| Compound | Symmetry | System | Theory | Remark | Pair interaction energy (negative = attractive) [eV] |
|---|---|---|---|---|---|
| Cu4Zn2Sn2CSe7 | Cm | far pair | mBEEF | doubtful: it includes the strain energy of another functional's geometry | -0.082 |
| Mg12CSe11 | R3, #146 | large pair separation | GGA-PBEsol | doubtful: the cells may be in different spin or electronic states, so their differences needn't come from the stated change | -0.196 |
| Zr2MgTi5Ru4 | Imma | far pair | PET-OMat-S (machine-learned potential) | - | 0.102 |
| Sb12Se2Te21 | R3, #146 | middle dopant pair | LDA | doubtful: it includes the strain energy of another functional's geometry | -0.339 |
| Na6Ca3Ge3Se2Br16 | P1 | far pair | BEEF-vdW | doubtful: it includes the strain energy of another functional's geometry | -0.582 |
| B24AuSi7 | Cm, #8 | closely spaced impurity pair | LDA | doubtful: it includes the strain energy of another functional's geometry | -0.016 |
| Hf2Pd2Te7Cl | P-3m1, #164 | middle dopant pair | r2SCAN+rVV10 | doubtful | 1.066 |
| Ti9Ge2Te16 | C2/m | middle pair | HSE06 | doubtful: it includes the strain energy of another functional's geometry | 0.124 |
| Li-Ni-Au compound Li2Ni13Au5 | P1, #1 | closely spaced impurity pair | HSE12s | doubtful: it includes the strain energy of another functional's geometry | 3.324 |
| Au-Ag-Zn-Ni compound Au6Ag15Zn10Ni2 | Cm, #8 | closely spaced impurity pair | PET-OMAD-S (machine-learned potential) | - | 0.111 |
| Sr3Ca15Bi2Te16 (strontium calcium bismuth telluride) | P1, #1 | closely spaced impurity pair | PET-OMat-S (machine-learned potential) | - | -0.071 |
| K9Ba9Sb8Te | P1, #1 | middle dopant pair | PET-OMAD-S (machine-learned potential) | - | 0.166 |
| Cd5InHg2Zn4S12 | Cm, #8 | closely spaced impurity pair | HSE06 | doubtful: it includes the strain energy of another functional's geometry | 0.331 |
| Mg4Pd9AuP4 (magnesium palladium gold phosphide) | Cm, #8 | closely spaced impurity pair | HSE06 | doubtful: it includes the strain energy of another functional's geometry | 0.764 |
| TiIn7As5Sb3 | Cm, #8 | closely spaced impurity pair | r²SCAN | doubtful: the cells may differ in a second way, such as a distortion that only some of them made, so their differences needn't come from the stated change | -0.132 |
| In4Al7GeP12 | P1 | far pair | SOGGA | doubtful: it includes the strain energy of another functional's geometry | -0.190 |